Simulation summary

Compound; Symmetry; Method; Remark; Energy of formation [eV per atom]
Ir6Zn3Al2Ga; Cmmm; HSE06; -; -0.68
ordered MgIn4.5Ga0.5; P4/mmm; r²SCAN; -; -0.02
Ba3AlN3; P63/m; PBEsol+D3(BJ); doubtful: it includes the strain energy of another functional's geometry; -1.06
Cr1 Hf6 Pb1 Sn1; P-6; LDA; doubtful: it includes the strain energy of another functional's geometry; -0.19